Computed values

r²SCAN predicts that SrCaAgAu in Amm2 has a nearest-neighbour bond length d(Ag–Au) of 2.87 angstrom, a nearest-neighbour bond length d(Ca–Ag) of 3.18 angstrom and a nearest-neighbour bond length d(Sr–Au) of 3.21 angstrom.

r2SCAN+U gives Rb2UBr6 in Fm-3m a nearest-neighbour bond length d(U–Br) of 2.78 angstrom and a nearest-neighbour bond length d(Rb–Br) of 3.90 angstrom.

r²SCAN predicts that CsLa$_3$F$_{10}$ in Fm-3m has a nearest-neighbour bond length d(La–F) of 2.36 angstrom and a nearest-neighbour bond length d(Cs–F) of 3.01 angstrom.

r²SCAN gives LaIrSb in Pnma a nearest-neighbour bond length d(Ir–Sb) of 2.73 angstrom and a nearest-neighbour bond length d(La–Ir) of 3.10 angstrom.

r²SCAN predicts that TaRu$_5$ in Cmmm has a NN Ru–Ru separation of 2.60 angstrom and a nearest-neighbour bond length d(Ta–Ru) of 2.70 angstrom.

r2SCAN+U+rVV10 predicts that KCu$_6$Cl$_{12}$ in R-3 has a nearest-neighbour bond length d(Cu–Cl) of 2.24 angstrom and a nearest-neighbour bond length d(K–Cl) of 3.35 angstrom.

r2SCAN+rVV10 predicts that C$_{14}$H$_{18}$CuMo$_4$N$_{10}$O$_{13}$ in P-1 has a nearest-neighbour bond length d(N–H) of 1.02 angstrom, a nearest-neighbour bond length d(C–H) of 1.07 angstrom, a nearest-neighbour bond length d(C–N) of 1.31 angstrom, a nearest-neighbour bond length d(Mo–O) of 1.70 angstrom and a nearest-neighbour bond length d(Cu–N) of 1.94 angstrom.

r²SCAN gives La$_3$Ni$_6$Rh$_2$Pt in R-3m a nearest-neighbour bond length d(Ni–Rh) of 2.52 angstrom, a nearest-neighbour bond length d(Ni–Pt) of 2.67 angstrom, a nearest-neighbour bond length d(La–Ni) of 2.92 angstrom and a nearest-neighbour bond length d(La–Rh) of 2.95 angstrom.